[B2GP-PLYP-D3(BJ)//ωB97X-D3(BJ)] OH⁻ formation from Ru(OH)4 by gas-phase DEA with loss of neutral Ru(OH)3 (remark: not checked against measurements): thermochemical threshold at 0 K = 1.18 eV